Computed values

Formula, Symmetry, Case, Theory, Remark, Result
L12 Ni3Sn, Pm-3m, -, DFT (PBEsol), doubtful: two programs disagree under PBEsol, Drude plasma energy (mean over directions) 1.616 eV
Al₃ZnIn₂, P4/mmm, -, DFT (PBEsol), -, "Drude plasma energy (mean over directions) 11.27 eV; Drude plasma energy (in the basal plane) 11.43 eV; Drude plasma energy (along c) 10.92 eV; resistivity times mean free path, ρλ (mean over directions) 5.906 10⁻¹⁶ Ω m²; resistivity times mean free path, ρλ (in the basal plane) 5.738 10⁻¹⁶ Ω m²; resistivity times mean free path, ρλ (along c) 6.274 10⁻¹⁶ Ω m²"
CaLaPd₂As₂, P3̄m1, -, r2SCAN meta-GGA, -, "Drude plasma energy (mean over directions) 3.665 eV; Drude plasma energy (in the basal plane) 4.458 eV; Drude plasma energy (along c) 0.739 eV; resistivity times mean free path, ρλ (mean over directions) 25.95 10⁻¹⁶ Ω m²; resistivity times mean free path, ρλ (in the basal plane) 17.51 10⁻¹⁶ Ω m²; resistivity times mean free path, ρλ (along c) 706.0 10⁻¹⁶ Ω m²"
Cu3AuN, Pm-3m, -, DFT (PBEsol), -, "Drude plasma energy (mean over directions) 4.819 eV; resistivity times mean free path, ρλ (mean over directions) 11.71 10⁻¹⁶ Ω m²; Poisson's ratio (Hill average) 0.365; longitudinal speed of sound in a polycrystal 4.668 km/s; transverse speed of sound in a polycrystal 2.155 km/s; elastic Debye temperature 318.0 K"
Zr2Si2TeSe, P4mm, -, DFT (PBEsol), doubtful, "Drude plasma energy (mean over directions) 1.834 eV; Drude plasma energy (in the basal plane) 2.197 eV; Drude plasma energy (along c) 0.665 eV; resistivity times mean free path, ρλ (along c) 432.4 10⁻¹⁶ Ω m²"
Cu₂In, Fd3̄m, -, r2SCAN meta-GGA, -, "Drude plasma energy (mean over directions) 6.494 eV; resistivity times mean free path, ρλ (mean over directions) 12.34 10⁻¹⁶ Ω m²"
barium digermanide, I4₁/amd, in the unit cell of BaSi₂, DFT (PBEsol), doubtful, Drude plasma energy (mean over directions) 2.879 eV; Drude plasma energy (in the basal plane) 3.087 eV; Drude plasma energy (along c) 2.408 eV
ordered Hf₀.₅Zr₀.₅Pd, Pmmm, -, r2SCAN meta-GGA, doubtful, Drude plasma energy (mean over directions) 5.363 eV
Mg2YZn3, P4/mmm, -, r2SCAN meta-GGA, -, "Drude plasma energy (mean over directions) 5.354 eV; Drude plasma energy (in the basal plane) 5.608 eV; Drude plasma energy (along c) 4.808 eV; resistivity times mean free path, ρλ (mean over directions) 13.16 10⁻¹⁶ Ω m²; resistivity times mean free path, ρλ (in the basal plane) 12.22 10⁻¹⁶ Ω m²; resistivity times mean free path, ρλ (along c) 15.56 10⁻¹⁶ Ω m²"
hexagonal titanium diboride, -, -, DFT (PBEsol), doubtful, Drude plasma energy (mean over directions) 3.588 eV; Drude plasma energy (along c) 3.365 eV
Mg₄RhZn, P4/mmm, -, DFT (PBEsol), doubtful, Drude plasma energy (mean over directions) 5.803 eV; Drude plasma energy (along c) 5.844 eV
CuTaGe, I4/mmm, -, r2SCAN meta-GGA, doubtful, "Drude plasma energy (mean over directions) 3.165 eV; Drude plasma energy (in the basal plane) 3.275 eV; Drude plasma energy (along c) 2.933 eV; resistivity times mean free path, ρλ (along c) 33.98 10⁻¹⁶ Ω m²"